Calculated properties

1. oxygen interstitial (O_i) in a-In-Ga-Zn-O with In:Ga:Zn = 2:3:1, site giving a peroxo group in the 0 state, bound through one O to two In at 2.10 and 2.13 Å and through the other to Ga at 1.91 Å and In at 2.33 Å: HSE06 (relaxed in HSE06) (remark: a learned potential made the glass; not checked against measurements, and a related check on crystals missed; one site in one model; a lower form of another sort isn't counted) (0/-1) charge transition level below the CBM 0.61 eV, (-1/-2) charge transition level below the CBM 1.49 eV, (0/-1) charge transition level above the VBM 2.18 eV, (-1/-2) charge transition level above the VBM 1.31 eV